DFT results

formula	system	functional	remark	TS energy vs. gas-phase reactant [eV]
the reaction CH3CH2OH* → CH3CH2O* + H* on Mo(110) precovered with 2.7 CH2CHCH2 per nm²	1.12 nm² cell	RPBE//rev-vdW-DF2	any barrier to entering the layer is left out	0.53
bond cleavage in CH₃OH* to yield CH₂OH* and H* on Rh(111) with an acetylacetonate adlayer of 1.9 ligands nm⁻²	1.57 nm² cell, acac: acetylacetonate	RPBE//rev-vdW-DF2	the barrier may be too high, as the path starts above the reactants' lowest state; any barrier to entering the layer is left out	0.75